Q: What does r2SCAN+rVV10 on rescaled rev-vdW-DF2 geometries give for C diffusing outward at the W(100) surface (1.2 C atoms/nm², from its most stable site up to 2.15 Å deep to that on the surface) (remark: the same calculation in rev-vdW-DF2 missed its lab check)?
A: The overall activation energy (no ZPE) is 0.72 eV.

Task: estimate the rev-vdW-DF2//r2SCAN+rVV10 result for initially bare NbN(100), after replacing 7.7 N per nm² by 3 F each (0.78 nm² cell) (remark: a rebuilt layer, which a real surface needn't reach; r2SCAN+rVV10's magnetism here may be an artefact; the slab may be too thin).
Answer: work function 6.00 eV and work function change relative to the unmodified surface 2.44 eV